- C-type Sc2O3, Ca_i diffusion, path: the lowest for long-range travel, charge +2: r2SCAN (remark: not checked against measurements) barrier height for migration 2.25 eV, migration volume ΔV_m = ∂E_m/∂P 5.6 Å³, minimum ∂E_m/∂ε_biax over orientations, (001) plane, tensile strain positive -190 meV/%, dE_m/dε for in-plane biaxial strain, (001) plane (ε > 0 in tension, max. over orientations) 9 meV/%, (∂E_m/∂ε)_min over orientations, uniaxial stress along [110], tension positive -148 meV/%, upper limit over orientations of the slope of hopping barrier versus tensile strain, uniaxial loading along [110] 69 meV/%
- Rh(CH2CHCH2)(CO)2 + CH3CH2OH → Rh(CH3CH2O)(CO)2 + CH3CHCH2 (gas-phase protonolysis): ωB97X-D3(BJ) internuclear separation of the reacting Rh–C bond in the first reactant 2.17 Å, Mayer bond order in reactant 1 of the Rh–C bond involved in the reaction 1.51, q(Rh) (Hirshfeld, reactant 1) 0.16 e, separation between the H and O atoms of the second reactant's reacting bond 0.96 Å, Mayer bond order (MBO) of the reactive H–O bond in the second reactant 0.98
- monoclinic HfO2, (Y_Hf + Al_Hf) complex, charge -1, spin 1/2, about C1 symmetry, nucleus: O with 3 Hf at 2.04 to 2.13 Å, 4.9 Å from the atom with the most spin: PBEsol on HSE06 geometries (remark: this charge is never the stable one) isotropic hyperfine parameter a for ¹⁷O -2.31 MHz, ¹⁷O anisotropic hfi parameter (A∥ − a)/2 -3.63 MHz, Voronoi spin population of the atom 0.022 electrons
- gaseous Nb(CF3)Cl4, name: tetrachloro(trifluoromethyl)niobium: PBE0-D3(BJ)//ωB97X-D3(BJ) (remark: not checked against measurements) vertical ionization potential 10.66 eV, adiabatic IP 8.91 eV, vertical electron affinity (VEA) 2.71 eV, adiabatic electron affinity 3.21 eV, vertical detachment energy (VDE) of the anion 3.69 eV
- RuSi (space group Pm-3m), In migration by the vacancy mechanism, on Ru's site, paired with a vacancy of Ru, rich limits set by the pure elements or spontaneous vacancies, ignoring other compounds: RPBE on r²SCAN geometries (remark: the same calculation in r2SCAN missed its lab check; may not be converged with the cell's size; diffusion in real samples may be far faster) activation energy of diffusion with equilibrium vacancies, Ru-rich 3.87 eV, activation energy of diffusion with equilibrium vacancies, Si-rich 3.40 eV
- amorphous InGaZnO4 (cooled at 270 K/ps), Zn atom (bonded to 4 O; 1.96 Å from the defect) at an O vacancy with one H 2.1 Å away (charge -1; as H on metal; the missing O was bonded to 1 Ga and 3 Zn; the metals nearest to the vacant site are Ga at 1.7 Å, Zn at 1.8 Å, Zn at 2.0 Å, Zn at 2.6 Å and Zn at 2.7 Å): HSE06 on r²SCAN geometries (remark: such values missed their lab check; a learned potential made the glass; it may ionize in a larger cell; metals trap two of the electrons, and in HSE06 such forms are almost never as stable as charge +1; includes a lasting rearrangement of the glass) C_Q (e²qQ/h) of ⁶⁷Zn 29.2 MHz
- SiMe3Cl adsorbed on chlorinated α-Al2O3(0001), with 5.1 terminal Cl and 5.1 bridging OH per nm², coverage 0.73 per nm², intact: r²SCAN+rVV10 sum of the net atomic Bader charges over the adsorbate 0.05 e, adsorption-induced vacuum level shift -0.98 eV
- cubic dysprosium oxide, Pt replacing Dy, substituting at Wyckoff site 24d with 6 O around it at a mean 2.28 Å, best-case growth environment for doping, Pt and Dy chemical potentials 0 and -7.46 eV versus their elemental reservoirs: r²SCAN with HSE06 band edges (remark: the guest's 4f shell is frozen; not checked against measurements) formation energy in the -3 charge state with the Fermi level at the valence band maximum 12.56 eV, formation energy (E_F = E_g/2) 2.27 eV